Computed values

Formula & Symmetry & System & Functional & Remark & Result \\
\hline
cubic yttrium oxide & Ia$\bar{3}$, No. 206 & pair made of interstitial hydrogen and a germanium dopant on an yttrium site (H$_{i}$–Ge$_{Y}$), lowest-energy structure taken separately for each charge & DD-r²SCAN & not checked against measurements & defect relaxation volume for q = 0 7.1 Å3; lower bound over defect orientations of the formation energy change per unit tensile biaxial strain in the (001) plane, defect charge 0 -100 meV/%; (dE_f/dε_∥)_max over orientations, (001) biaxial strain, tension positive, q = 0 -14 meV/%; strain sensitivity of the defect formation energy under [110] uniaxial tensile stress, signed minimum over orientations (q = 0) -44 meV/%; rate of change of the formation energy with uniaxial-stress tensile strain along [110], q = 0, highest value over orientations 11 meV/% \\
wurtzite BeO & P63mc & B on Be's site next to Li on Be's site, in its lowest form at each charge & DD-r²SCAN & the pair may not be bound; not checked against measurements & charge-state -2 relaxation volume, Fermi level pinned to the valence band edge 11.0 Å3; relaxation volume at charge -2, Fermi level at the bottom of the conduction band -5.3 Å3; sensitivity of the defect formation energy to biaxial tensile strain in the (001) plane, charge state -2, electron chemical potential at the VBM -415 meV/%; strain sensitivity of the defect formation energy under [100] uniaxial tensile stress, signed minimum over orientations (q = -2, Fermi level at VBM) -193 meV/%; strain coefficient of the formation energy (tension positive) for uniaxial loading along [100] with free lateral relaxation, most positive over orientations, charge -2, Fermi level at E$_{V}$ -92 meV/% \\
wurtzite GaN & P63mc & Fe on Ga's site next to a vacancy of Ga, in its lowest form at each charge & DFT-HSE06 & the spin is unsure; not checked against measurements & charge-state -1 relaxation volume, Fermi level pinned to the valence band edge 3.6 Å3; relaxation volume at charge -1, Fermi level at the bottom of the conduction band -2.5 Å3; sensitivity of the defect formation energy to biaxial tensile strain in the (001) plane, charge state -1, electron chemical potential at the VBM -40 meV/%; strain sensitivity of the defect formation energy under [100] uniaxial tensile stress, signed minimum over orientations (q = -1, Fermi level at VBM) -18 meV/%; strain coefficient of the formation energy (tension positive) for uniaxial loading along [100] with free lateral relaxation, most positive over orientations, charge -1, Fermi level at E$_{V}$ -9 meV/% \\
cubic diamond (carbon) & - & molybdenum on a lattice site (Mo$_{C}$), lowest-energy structure taken separately for each charge & DFT-r2SCAN & - & charge-state +1 relaxation volume, Fermi level pinned to the valence band edge 14.4 Å3; relaxation volume at charge +1, Fermi level at the bottom of the conduction band 15.2 Å3; lowest (most negative or least positive) strain derivative of the formation energy among defect orientations, (001) biaxial tension, charge state +1, Fermi level at the valence band maximum -782 meV/%; upper bound over defect orientations of the formation energy change per unit tensile biaxial strain in the (001) plane, charge +1, Fermi level at VBM -605 meV/%; strain sensitivity of the defect formation energy under [110] uniaxial tensile stress, signed minimum over orientations (q = +1, Fermi level at VBM) -386 meV/%; strain coefficient of the formation energy (tension positive) for uniaxial loading along [110] with free lateral relaxation, most positive over orientations, charge +1, Fermi level at E$_{V}$ -299 meV/% \\
α-alumina & - & pair made of interstitial hydrogen and a zirconium dopant on an aluminum site (H$_{i}$–Zr$_{Al}$), lowest-energy structure taken separately for each charge & DFT-HSE06 & the pair may not be bound; not checked against measurements & charge-state +2 relaxation volume, Fermi level pinned to the valence band edge 16.7 Å3; relaxation volume at charge +2, Fermi level at the bottom of the conduction band 33.1 Å3; sensitivity of the defect formation energy to biaxial tensile strain in the (001) plane, charge state +2, electron chemical potential at the VBM -152 meV/%; strain sensitivity of the defect formation energy under [100] uniaxial tensile stress, signed minimum over orientations (q = +2, Fermi level at VBM) -80 meV/%; strain coefficient of the formation energy (tension positive) for uniaxial loading along [100] with free lateral relaxation, most positive over orientations, charge +2, Fermi level at E$_{V}$ -6 meV/% \\
cadmium telluride & - & pair made of interstitial hydrogen and a tellurium vacancy (H$_{i}$–V$_{Te}$), lowest-energy structure taken separately for each charge & DD-r²SCAN & not checked against measurements & charge-state +1 relaxation volume, Fermi level pinned to the valence band edge -1.1 Å3; relaxation volume at charge +1, Fermi level at the bottom of the conduction band 12.3 Å3; lowest (most negative or least positive) strain derivative of the formation energy among defect orientations, (001) biaxial tension, charge state +1, Fermi level at the valence band maximum -19 meV/%; upper bound over defect orientations of the formation energy change per unit tensile biaxial strain in the (001) plane, charge +1, Fermi level at VBM 43 meV/%; strain sensitivity of the defect formation energy under [110] uniaxial tensile stress, signed minimum over orientations (q = +1, Fermi level at VBM) -11 meV/%; strain coefficient of the formation energy (tension positive) for uniaxial loading along [110] with free lateral relaxation, most positive over orientations, charge +1, Fermi level at E$_{V}$ 54 meV/% \\
AlCTi$_{2}$ & P6$_{3}$/mmc, No. 194 & Ar at a vacancy trap on the Al sublattice, Ar with 6 Ti and 6 Al neighbors & DFT-r2SCAN & rough, from a coarse k-mesh & V$_{rel}$ 5.1 Å3 \\
wurtzite AlN & P63mc & Y on Al's site next to Zn on Al's site, in its lowest form at each charge & DD-r²SCAN & not checked against measurements & charge-state -1 relaxation volume, Fermi level pinned to the valence band edge 16.4 Å3; relaxation volume at charge -1, Fermi level at the bottom of the conduction band 9.4 Å3; sensitivity of the defect formation energy to biaxial tensile strain in the (001) plane, charge state -1, electron chemical potential at the VBM -503 meV/%; strain sensitivity of the defect formation energy under [100] uniaxial tensile stress, signed minimum over orientations (q = -1, Fermi level at VBM) -181 meV/%; strain coefficient of the formation energy (tension positive) for uniaxial loading along [100] with free lateral relaxation, most positive over orientations, charge -1, Fermi level at E$_{V}$ -175 meV/% \\
rhombohedral perovskite lanthanum aluminate & - & pair made of interstitial hydrogen and a nitrogen dopant on an oxygen site (H$_{i}$–N$_{O}$), lowest-energy structure taken separately for each charge & DD-r²SCAN & rough, as the host's stress is far from linear; not checked against measurements & defect relaxation volume for q = 0 5.2 Å3; formation energy sensitivity to equibiaxial tensile strain in the (001) plane for the defect with charge 0, ∂E$_{form}$/∂ε -102 meV/%; strain sensitivity of the defect formation energy under [100] uniaxial tensile stress, signed minimum over orientations (q = 0) -71 meV/%; rate of change of the formation energy with uniaxial-stress tensile strain along [100], q = 0, highest value over orientations 40 meV/% \\
hafnium silicate & I4$_{1}$/amd, No. 141 & pair made of a nitrogen dopant on an oxygen site and a fluorine dopant on an oxygen site (N$_{O}$–F$_{O}$), lowest-energy structure taken separately for each charge & DFT-r2SCAN & not checked against measurements & charge-state +1 relaxation volume, Fermi level pinned to the valence band edge 3.6 Å3; relaxation volume at charge +1, Fermi level at the bottom of the conduction band 7.6 Å3 \\
beta-gallium oxide & - & pair made of an iron dopant on a gallium site and a beryllium dopant on a gallium site (Fe$_{Ga}$–Be$_{Ga}$), lowest-energy structure taken separately for each charge & DFT-HSE06 & not checked against measurements & charge-state -1 relaxation volume, Fermi level pinned to the valence band edge -5.5 Å3; relaxation volume at charge -1, Fermi level at the bottom of the conduction band -12.9 Å3 \\
zinc-blende GaAs & F-43m & Si on As's site next to Si on As's site, in its lowest form at each charge & DFT-r2SCAN & the pair may not be bound & charge-state -2 relaxation volume, Fermi level pinned to the valence band edge -1.1 Å3; relaxation volume at charge -2, Fermi level at the bottom of the conduction band -36.6 Å3; lowest (most negative or least positive) strain derivative of the formation energy among defect orientations, (001) biaxial tension, charge state -2, Fermi level at the valence band maximum 4 meV/%; upper bound over defect orientations of the formation energy change per unit tensile biaxial strain in the (001) plane, charge -2, Fermi level at VBM 7 meV/%; strain sensitivity of the defect formation energy under [110] uniaxial tensile stress, signed minimum over orientations (q = -2, Fermi level at VBM) 2 meV/%; strain coefficient of the formation energy (tension positive) for uniaxial loading along [110] with free lateral relaxation, most positive over orientations, charge -2, Fermi level at E$_{V}$ 3 meV/% \\
low quartz (silica) & - & pair made of a germanium dopant on a silicon site and a fluorine dopant on an oxygen site (Ge$_{Si}$–F$_{O}$), lowest-energy structure taken separately for each charge & DFT-r2SCAN & not checked against measurements & defect relaxation volume for q = 0 19.1 Å3 \\
4H-silicon carbide & - & pair made of carbon on the silicon site and carbon on the silicon site (C$_{Si}$–C$_{Si}$), lowest-energy structure taken separately for each charge & DFT-HSE06 & the pair may not be bound; not checked against measurements & defect relaxation volume for q = 0 -19.9 Å3; formation energy sensitivity to equibiaxial tensile strain in the (001) plane for the defect with charge 0, ∂E$_{form}$/∂ε 528 meV/%; strain sensitivity of the defect formation energy under [100] uniaxial tensile stress, signed minimum over orientations (q = 0) 202 meV/%; rate of change of the formation energy with uniaxial-stress tensile strain along [100], q = 0, highest value over orientations 221 meV/% \\
nickel disilicide & Fm$\bar{3}$m, No. 225 & H at a vacancy trap on the Ni sublattice, nearest neighbors of H: 2 Si & DFT-r2SCAN & rough, from a coarse k-mesh & V$_{rel}$ -1.0 Å3 \\
HZO & Pc, No. 7 & pair made of an oxygen vacancy and a strontium dopant on a hafnium site (V$_{O}$–Sr$_{Hf}$), chemically ordered alloy, most stable configuration at every charge state & DFT-r2SCAN & not checked against measurements & charge-state -1 relaxation volume, Fermi level pinned to the valence band edge 9.9 Å3; relaxation volume at charge -1, Fermi level at the bottom of the conduction band 7.8 Å3 \\